TPSS predicts that Li-site Cu in LiAg$_3$ in P6$_3$/mmc (25% Cu) (remark: doubtful) has a density of states within about 0.4 eV of the Fermi level of 0.287 states/eV per atom. LDA predicts that TaNbW2O8 in Cmmm has a lattice constant a of 6.874 Å, a lattice constant b of 6.921 Å, a lattice constant c of 5.560 Å, a density of 9.660 g/cm³, a mean distance to the nearest neighbour of 1.975 Å and a shortest distance between two atoms of 1.947 Å. r2SCAN gives KNaI$_2$(11$\bar{2}$0) surface in R$\bar{3}$m (7.1 Å film) an ionization energy of 5.5 eV. r2SCAN predicts that the (110) surface of Heusler Ni2MnSn in Fm-3m (4.2 Å film) (remark: doubtful: it includes the strain energy of another functional's geometry) has a surface energy of 1.3 J/m2.